Simulation summary

monoclinic HfO2 [P21/c, No. 14], complex of carbon incorporated on the oxygen sublattice and magnesium incorporated on the hafnium sublattice (C_{O}–Mg_{Hf}), charge -1, spin 1/2, on the O site with 3 Hf at a mean 2.08 Å, about C1 symmetry, nucleus: Hf with 6 O at 1.98 to 2.32 Å and 1 C at 2.47 Å, 2.47 Å from the atom with the most spin by PBEsol on HSE06 geometries (remark: this charge is never the stable one; the isotropic part lacks core polarization) → isotropic hyperfine coupling constant of ¹⁷⁷Hf 58.3 MHz, axial part (A∥ − A_iso)/2 of the ¹⁷⁷Hf hyperfine tensor 4.92 MHz